Simulation summary

When (3-aminopropyl)triethoxysilane adsorbed on OH-terminated amorphous Al₂O₃ (7.2 OH nm⁻²) (cell footprint 1.11 nm²) is calculated with rev-vdW-DF2//r2SCAN+rVV10 (remark: not checked against measurements; crowded by its periodic images; one patch of a glass that a learned potential made; the slab has a lower form), the adsorption energy for molecular (undissociated) adsorption, negative if favorable is -2.08 eV. We ran optB88-vdW//r2SCAN+rVV10 on tricarbonyl(trimethylenemethane)ruthenium adsorbed on a full inhibitor layer of bis(dimethylamino)dimethylsilane (bound by SiMe2(NMe2)2 → SiC6H17N2* + ½ H2; 1.9 per nm²), less one molecule per cell, on bare ruthenium(0001) (cell footprint 1.57 nm²) (remark: not checked against measurements) and found that its adsorption energy for molecular (undissociated) adsorption, negative if favorable is -2.50 eV. When dicarbonyl(methylcyclopentadienyl)(nitrosyl)molybdenum adsorbed on OH-terminated amorphous TiO₂ (4.1 OH nm⁻²) (cell footprint 1.46 nm²) is calculated with rev-vdW-DF2//r2SCAN+rVV10 (remark: not checked against measurements; one patch of a glass that a learned potential made), the adsorption energy for molecular (undissociated) adsorption, negative if favorable is -0.80 eV. We ran optB88-vdW//r2SCAN+rVV10 on tetrakis(dimethylamido)hafnium adsorbed on a full inhibitor layer of 1,3-dimethylimidazol-2-ylidene (bound by IMe + H* → C5H9N2*; 0.7 per nm²) on amorphous SiO2 with 4.1 OH per nm² (1.45 nm² cell) (remark: not checked against measurements; includes a rearrangement of the surface; one patch of a glass that a learned potential made; the slab has a lower form) and found that its adsorption energy for molecular (undissociated) adsorption, negative if favorable is -1.47 eV. We ran HSE06-D3(BJ)//r2SCAN+rVV10 on Ge2H6 adsorbed on amorphous Si3N4 with 4.3 NH2 and 4.3 NH per nm² (1.16 nm² cell) (remark: not checked against measurements; one patch of a glass that a learned potential made; the slab has a lower form) and found that its adsorption energy for molecular (undissociated) adsorption, negative if favorable is -0.66 eV. When bis(ethylcyclopentadienyl)ruthenium adsorbed on a full inhibitor layer of bis(dimethylamino)dimethylsilane (bound by SiMe2(NMe2)2 → SiC6H17N2* + ½ H2; 2.0 per nm²), less one molecule per cell, on bare molybdenum(110) (cell footprint 1.54 nm²) is calculated with optB88-vdW//r2SCAN+rVV10 (remark: not checked against measurements), the adsorption energy for molecular (undissociated) adsorption, negative if favorable is -2.05 eV. We ran optB88-vdW//r2SCAN+rVV10 on MoCl5 adsorbed on a full inhibitor layer of (dimethylamino)trimethylsilane (bound by SiMe3(NMe2) + H* → SiC3H9* + C2H7N; 2.5 per nm²), less one molecule per cell, on disordered RuO₂ adlayer on Ru(0001) with surface OH coverage of 3.8 per nm² (model of native RuOx on Ru) (cell footprint 1.57 nm²) (remark: not checked against measurements; includes a rearrangement of the surface; its electronic state is in doubt; one patch of a glass that a learned potential made) and found that its adsorption energy for molecular (undissociated) adsorption, negative if favorable is -1.76 eV. When butanal adsorbed on OH-terminated amorphous HfO₂ (6.7 OH nm⁻²) (cell footprint 1.19 nm²) is calculated with optB88-vdW//r2SCAN+rVV10 (remark: not checked against measurements; one patch of a glass that a learned potential made), the adsorption energy for molecular (undissociated) adsorption, negative if favorable is -1.24 eV. We ran r2SCAN+rVV10 on HfCl4 adsorbed on a full inhibitor layer of 3-hexyne (bound by hexyne + H* → C6H11*; 2.7 per nm²), less one molecule per cell, on amorphous MoO₃ slab with a surface OH density of 4.1 per nm², modeling the native oxide on molybdenum (cell footprint 1.46 nm²) (remark: not checked against measurements; one patch of a glass that a learned potential made) and found that its adsorption energy for molecular (undissociated) adsorption, negative if favorable is -1.10 eV. When bis(cyclopentadienyl)cobalt adsorbed on a full inhibitor layer of acetylacetone (enol) (bound by Hacac → C5H7O2* + ½ H2; 2.7 per nm²), less one molecule per cell, on bare copper(111) (cell footprint 1.48 nm²) is calculated with optB88-vdW//r2SCAN+rVV10 (remark: not checked against measurements), the adsorption energy for molecular (undissociated) adsorption, negative if favorable is -1.25 eV. When H2O adsorbed on a full inhibitor layer of acetylacetone (enol) (bound by Hacac → C5H7O2* + ½ H2; 3.4 per nm²) on TiN(100) (clean surface) (cell footprint 1.78 nm²) is calculated with rev-vdW-DF2//r2SCAN+rVV10 (remark: r2SCAN+rVV10 missed its lab check on layers' densities and losses), the adsorption energy for molecular (undissociated) adsorption, negative if favorable is -1.00 eV. We ran r2SCAN+rVV10 on tricarbonyl(trimethylenemethane)ruthenium adsorbed on a full inhibitor layer of butylphosphonic acid (bound by BuPO3H2 + OH* → PC4H10O3* + H2O; 5.6 per nm²) on Cu2O(100) with 5.6 bridging OH per nm² (a model of copper's native oxide) (1.43 nm² cell) (remark: not checked against measurements) and found that its adsorption energy for molecular (undissociated) adsorption, negative if favorable is -0.37 eV. When (2,4-dimethylpentadienyl)(ethylcyclopentadienyl)ruthenium adsorbed on OH-terminated amorphous Ta₂O₅ (4.7 OH nm⁻²) (cell footprint 1.27 nm²) is calculated with HSE06-D3(BJ)//r2SCAN+rVV10 (remark: not checked against measurements; one patch of a glass that a learned potential made; the slab has a lower form), the adsorption energy for molecular (undissociated) adsorption, negative if favorable is -1.68 eV. We ran optB88-vdW//r2SCAN+rVV10 on SiH3(NSi2H6) adsorbed on bare W(110) (1.13 nm² cell) (remark: not checked against measurements) and found that its adsorption energy for molecular (undissociated) adsorption, negative if favorable is -5.37 eV. We ran rev-vdW-DF2//r2SCAN+rVV10 on MoO2Cl2 adsorbed on a full inhibitor layer of (dimethylamino)trimethylsilane (bound by SiMe3(NMe2) → SiC3H9* + C2H6N*; 1.3 per nm²), less one molecule per cell, on bare C54-phase TiSi₂(001) (cell footprint 1.57 nm²) (remark: not checked against measurements; its electronic state is in doubt; the slab has a lower form) and found that its adsorption energy for molecular (undissociated) adsorption, negative if favorable is -5.08 eV. When tetrakis(dimethylamido)hafnium adsorbed on OH-terminated amorphous InGaZnO₄ (6.9 OH nm⁻²) (cell footprint 1.16 nm²) is calculated with r2SCAN+rVV10 (remark: not checked against measurements; a lower, reacted state exists; one patch of a glass that a learned potential made; the slab has a lower form), the adsorption energy for molecular (undissociated) adsorption, negative if favorable is -2.80 eV. We ran rev-vdW-DF2//r2SCAN+rVV10 on tetrakis(dimethylamido)hafnium adsorbed on Si₀.₅Ge₀.₅(100)-(2×1):H (1 H per dimer atom) (cell footprint 1.22 nm²) (remark: not checked against measurements; one random arrangement of the alloy) and found that its adsorption energy for molecular (undissociated) adsorption, negative if favorable is -0.63 eV.